Computed values

Ca5Ga2Sb6(1 0 0) slab (space group Pbam, no. 55), top layer Ca (out of CaGa), then Ga (out of CaGa) and Sb by r²SCAN+rVV10 → work function Φ 2.38 eV
CdGeAsP (space group I2_12_12_1, no. 24), oxygen substitutional on arsenic (OAs) by r²SCAN with HSE06 band edges → ZPL for capture of a valence-band hole (initial charge state 0) 0.81 eV, E_rel (h⁺ capture at q = 0) 0.26 eV, avg. phonon energy (h⁺ capture at q = 0) 18 meV, lower limit of the Huang-Rhys parameter for hole capture at q = 0 14.4, ΔEb (classical, nonradiative hole capture, q = 0) 0.28 eV, peak emission energy Eem for hole capture at charge 0 (if radiative) 0.55 eV
CuB(S0.8905Se0.1095)2 (space group I-42d, no. 122), random alloy by DFT-r2SCAN → mixing energy per atom (ΔE_mix) 5.4 meV atom⁻¹, symmetric Margules parameter W 0.111 eV per shared site, mass per unit volume 4.30 g/cc, relative volume deviation from Vegard's law 0.0 %
Y4RhIr2 (space group R-3m), (10-11) surface, ending in Y over Ir, Y and Rh by DFT-r2SCAN → surface energy σ 1.46 J/m^2
HgCd3Te4(0 0 1) slab (space group I-42m, no. 121), top layer half a plane of Cd, then 2 Te by r²SCAN+rVV10 → surface energy σ 0.44 J/m^2
Lu2ZrO5 (space group Cmcm, no. 63), native zirconium interstitial (Zr(i)) by DD-RSH-CAM → trap level Et − Ev (+/0) 6.14 eV, trap depth Ec − Et (+/0) 1.22 eV, trap level Et − Ev (0/-) 6.75 eV, trap depth Ec − Et (0/-) 0.61 eV, trap level Et − Ev (-/2-) 6.98 eV, trap depth Ec − Et (-/2-) 0.38 eV
Y3Co (space group Pnma), (001) surface, ending in Co over Y by DFT-r2SCAN → surface relaxation Δz of the outer Co atoms (relative to the slab center, outward positive) -1.23 Å
wurtz-stannite AgCd2GaS4, vacant sulfur site (VS), site 4b at 0.23 0.67 0.61 by DD-RSH-CAM (remark: further charges may be stable) → trap level Et − Ev (2+/0) 1.56 eV, trap depth Ec − Et (2+/0) 1.26 eV
YRh3B2 (space group P6/mmm, no. 191) by DFT-r2SCAN → dNN(Rh–B) 2.20 Å, dNN(Y–B) 3.11 Å
Bi3IrO7(0 1 1) slab (space group Cmcm, no. 63), top layer O, then 2 O by DFT-r2SCAN → surface energy σ 0.68 J/m^2
Ge4Se3S (space group P-1, no. 2), S and Se on each other's sites, charge: 0 by r²SCAN+rVV10 → defect formation energy E_form of a closely spaced antisite pair -0.01 eV
filled skutterudite UFe4P12(1 1 0) slab, top layer half a plane of Fe2P2, then 2 P by DFT-r2SCAN → azimuthally averaged tensile surface stress -0.7 N/m
ZnIn2Se2S2 (space group P1, no. 1), hydrogen in an interstitial position (H(i)), in the growth that favours it most by r²SCAN+rVV10 with HSE06 band edges → defect formation energy at mid-gap 1.00 eV
luzonite-type InGa3As4, magnesium substitutional on gallium (MgGa), in the growth that favours it most by r²SCAN+rVV10 with HSE06 band edges → defect formation energy at mid-gap 0.36 eV
Li3SbS3(1 0 0) slab (space group Pna2_1, no. 33), top layer S, then Li by DFT-r2SCAN → calculated surface band gap 2.45 eV
Hf4C3O(1 1 0) slab (space group Cmmm, no. 65), top layer half a plane of CO, then 2 Hf by DFT-r2SCAN → surface relaxation Δz of the outer C atoms (relative to the slab center, outward positive) -0.26 Å, surface relaxation Δz of the outer O atoms (relative to the slab center, outward positive) -0.34 Å
As2Se2S (space group C2/m, no. 12), vacant arsenic site (VAs), site 4i at 0.11 0 0.42, in the growth that favours it most by r²SCAN+rVV10 with HSE06 band edges (remark: further charges may be stable) → E_form at the VBM (q = +1) 0.19 eV, E_form at the VBM (q = 0) 0.98 eV, E_form at the VBM (q = -1) 1.14 eV, E_form at the VBM (q = -3) 1.91 eV
BaAuSn3(1 0 1) slab (space group I4mm, no. 107), top layer Sn, then Au and, on the other side, top layer Ba, then Sn and Sn by DFT-r2SCAN → surface energy γ̄ (mean of top and bottom surfaces) 0.63 J/m^2, average tensile surface stress (τ11 + τ22)/2 0.3 N/m
Ag3BO3 (space group R-3c, no. 167), nitrogen substitutional on oxygen (NO) by r²SCAN with HSE06 band edges → trap level Et − Ev (+/0) 0.60 eV, trap depth Ec − Et (+/0) 1.62 eV, trap level Et − Ev (0/-) 1.54 eV, trap depth Ec − Et (0/-) 0.67 eV
Sr6Al7O16F (space group I-42d), O vacancy, site 16e at 0.07 0.19 0.31 by DD-RSH-CAM (remark: further charges may be stable) → trap level Et − Ev (2+/0) 6.30 eV, trap depth Ec − Et (2+/0) 1.40 eV
DyCoC (space group P4_2/mmc, no. 131) by DFT-r2SCAN → ΔHf -0.39 eV/atom
monoclinic HfO2 (space group P2_1/c, no. 14), nitrogen–nitrogen complex (N(i)–N(i)) by DFT-r2SCAN (remark: the host may rearrange around N_i–N_i(-4); N_i–N_i(-4) may not be converged) → metastable trap level Et − Ev (3-/4-) 3.02 eV
β-Ga2O3, Fe(i) diffusion, +2 charge state, unpaired electrons: 4 by DFT-r2SCAN (remark: this method missed its lab check) → migration energy Em parallel to [0 1 0] 0.28 eV
4H-SiC, vacant silicon site (VSi) by DFT-r2SCAN (remark: v_Si(-4) may not be converged; v_Si can rearrange into a lower defect) → trap level Et − Ev (3-/4-) 2.77 eV